{"formula": "NiCo8Fe2Mn", "sg": "#35", "case": "(010)-oriented surface, t_film = 10.5 Å", "xc": "HSE12", "density of states N(E) averaged over approximately E_F ± 0.2 eV [states/eV per atom]": 0.177, "spin polarization around the Fermi energy [%]": 11.30, "largest local magnetic moment (spin contribution) [μ_B]": 3.838}
{"formula": "MnFeAs", "sg": "P-62m", "case": "(10-10) surface, 16.1 Å film", "xc": "r2SCAN", "density of states N(E) averaged over approximately E_F ± 0.2 eV [states/eV per atom]": 0.366, "spin polarization around the Fermi energy [%]": 30.87, "largest local magnetic moment (spin contribution) [μ_B]": 3.753}